Simulation summary

According to r²SCAN+rVV10 on rev-vdW-DF2 geometries, an ordered monolayer of the carboxylic acid C11H5F17O2 (R-COOH → RCOO* + ½ H2, R = 1H,1H,2H,2H-perfluorodecyl) on (111) face of bare nickel (surface density 2.4 molecules per nm², 1 in each cell) (remark: not checked against measurements; uncertain by about 0.2 μB) has a change in the ferromagnetic slab's spin moment on coating of -0.3 μB per molecule.